DFT results

1. tetragonal ordered Fe3Ge0.5Si0.5 [P4/mmm, tetragonal], -2% equibiaxial strain in (001): r2SCAN meta-GGA DOS near EF (about ±0.2 eV) 0.470 states/eV per atom, spin polarization near the Fermi level -2.79 %, highest spin magnetic moment among all atomic sites 2.621 Bohr magnetons
2. 1T-PtSe2: rev-vdW-DF2 DOS near EF (about ±0.2 eV) 0.249 states/eV per atom
3. tetragonal ordered PdGe0.5Si0.5 [P4/mmm, tetragonal], at 8 gigapascals: DFT (PBE) DOS near EF (about ±0.2 eV) 0.456 states/eV per atom, average vF 7.094 10⁵ m/s
4. InGaBi2 [P4/mmm]: LAK DOS near EF (about ±0.2 eV) 0.485 states/eV per atom, average vF 10.15 10⁵ m/s
5. Ni2GeSi [Pmc21], +1.5% biaxial strain in the (001) plane: DFT (PBEsol) DOS near EF (about ±0.2 eV) 0.287 states/eV per atom
6. rhombohedral Au5Ga [R32, rhombohedral]: DFT-LDA DOS near EF (about ±0.2 eV) 0.328 states/eV per atom
7. orthorhombic Pt3Zn5 [Pmm2, orthorhombic], +1.5% equibiaxial strain in (001): DFT (PBE) DOS near EF (about ±0.2 eV) 0.342 states/eV per atom, total energy per atom referenced to zero strain 3.971 meV atom⁻¹, average in-plane stress (tensile positive) 2.923 GPa
8. WSe2, two-dimensional crystal, at the lattice parameters of PtSe2: DFT (PBEsol) (remark: doubtful) DOS near EF (about ±0.2 eV) 0.433 states/eV per atom
9. orthorhombic Ru3Mo2NiCu2 [C222, orthorhombic], at the lattice parameters of Ru3Co2NiCu2: DFT (PBEsol) DOS near EF (about ±0.2 eV) 0.877 states/eV per atom
10. rhombohedral Ag4AsF [R-3m, rhombohedral], at 10 gigapascals: WC DOS near EF (about ±0.2 eV) 0.166 states/eV per atom
11. WNbCN [R3m]: DFT-LDA DOS near EF (about ±0.2 eV) 0.367 states/eV per atom, average vF 5.979 10⁵ m/s
12. hexagonal Y3TiO6 [P-62m, hexagonal], +2% biaxial strain in (0001), no Poisson relaxation: r2SCAN meta-GGA DOS near EF (about ±0.2 eV) 0.399 states/eV per atom, spin polarization near the Fermi level 79.74 %, highest spin magnetic moment among all atomic sites 0.667 Bohr magnetons, average in-plane stress (tensile positive) 4.264 GPa
13. CuCdGaO3 [P3m1], at 8 GPa: WC DOS near EF (about ±0.2 eV) 0.593 states/eV per atom
14. Au3Cu2Ag3 [P-4m2]: DFT-LDA (remark: doubtful: the k-mesh, or the interpolation on it, may be too coarse) DOS near EF (about ±0.2 eV) 0.326 states/eV per atom
15. rhombohedral Ag2Sb2O3Se3 [R3, rhombohedral], at 4 gigapascals: r2SCAN meta-GGA DOS near EF (about ±0.2 eV) 0.080 states/eV per atom
16. LiNiAl2 [Fm-3m], on the lattice of LiIrAl2: optB88-vdW DOS near EF (about ±0.2 eV) 0.261 states/eV per atom, average vF 9.274 10⁵ m/s, highest spin magnetic moment among all atomic sites 0.000 Bohr magnetons
17. trigonal TiS2 [P-3m1, trigonal], -3% equibiaxial strain in (0001): PBE+D3(BJ) DOS near EF (about ±0.2 eV) 0.227 states/eV per atom, average vF 4.183 10⁵ m/s, total energy per atom referenced to zero strain 19.80 meV atom⁻¹, average in-plane stress (tensile positive) -5.600 GPa
18. orthorhombic PdAu7 [Cmmm, orthorhombic], uniaxial strain ε = -3% along [100]: DFT (PBEsol) DOS near EF (about ±0.2 eV) 0.326 states/eV per atom, stress along the uniaxial loading direction (positive for tension) -3.574 GPa
19. tetragonal Sc2ZnPb [P4/mmm, tetragonal], uniaxial strain ε = +1.5% along [100]: DFT (PBE) DOS near EF (about ±0.2 eV) 0.655 states/eV per atom, average vF 3.111 10⁵ m/s
20. hexagonal ordered CrP0.5As0.5 [P-6m2, hexagonal], at 4.5 gigapascals: DFT (PBEsol) DOS near EF (about ±0.2 eV) 0.735 states/eV per atom, spin polarization near the Fermi level 19.09 %, highest spin magnetic moment among all atomic sites 1.885 Bohr magnetons
21. AuBiH4 [Cmmm]: r2SCAN+D3(BJ) DOS near EF (about ±0.2 eV) 0.217 states/eV per atom
22. TiSnTaS6, sheet: DFT-LDA DOS near EF (about ±0.2 eV) 0.191 states/eV per atom
23. V2AlC MAX phase [P6_3/mmc, hexagonal], uniaxial strain ε = +2% along [0001]: revTPSS DOS near EF (about ±0.2 eV) 0.559 states/eV per atom
24. hexagonal SiC [P-6m2, hexagonal]: DFT (PBE) DOS near EF (about ±0.2 eV) 0.285 states/eV per atom, average vF 10.77 10⁵ m/s, relative energy vs. the R3m polymorph 1302 meV atom⁻¹
25. fcc Ta: WC DOS near EF (about ±0.2 eV) 1.216 states/eV per atom, average vF 5.655 10⁵ m/s
26. rhombohedral MnInGaO4 [R3m, rhombohedral], at the lattice parameters of CuInGaO4: DFT (PBE) (remark: doubtful) DOS near EF (about ±0.2 eV) 0.118 states/eV per atom, spin polarization near the Fermi level 78.90 %, highest spin magnetic moment among all atomic sites 3.816 Bohr magnetons
27. GdCo3B2 [P6/mmm], +3% uniaxial strain along [0001]: DFT (PBEsol) DOS near EF (about ±0.2 eV) 0.617 states/eV per atom, spin polarization near the Fermi level 3.49 %, highest spin magnetic moment among all atomic sites 6.792 Bohr magnetons, stress along the uniaxial loading direction (positive for tension) 6.147 GPa
28. β-Nb2N [P-31m, trigonal], +1.2% equibiaxial strain in (0001): vdW-DF-cx DOS near EF (about ±0.2 eV) 0.399 states/eV per atom
29. tetragonal CuBiOTe [P4/nmm, tetragonal], +1% equibiaxial strain in (100): optB88-vdW (remark: doubtful) DOS near EF (about ±0.2 eV) 0.092 states/eV per atom
30. NiAs-type SnCu [P63/mmc]: PBEsol+D3(BJ) DOS near EF (about ±0.2 eV) 0.319 states/eV per atom, average vF 11.22 10⁵ m/s
31. B1 ScN, uniaxial strain ε = -2.4% along [110]: DFT-LDA DOS near EF (about ±0.2 eV) 0.039 states/eV per atom, total energy per atom referenced to zero strain 8.706 meV atom⁻¹, stress along the uniaxial loading direction (positive for tension) -10.54 GPa
32. monoclinic AsSb3 [Cm, monoclinic], +1% equibiaxial strain in (100): DFT-LDA (remark: doubtful) DOS near EF (about ±0.2 eV) 0.113 states/eV per atom